First-principles data

Compound	System	Method	Remark	Ru Bader charge (ground state) [e]	net Bader charge of the core-ionized ruthenium atom, core-hole charge included [e]
bare Ru(0001)	surface Ru atom (bonded to 9 Ru, and to Si of the adsorbate; level with the adsorbate-free surface's top heavy atom) beside reacted Si(nPr)Cl3 (split into C3H7Cl2Si (on Ru) and Cl (on Ru)), coverage 0.99 per nm²	r2SCAN on r2SCAN+rVV10 geometries	other products may be lower	-0.38	-0.66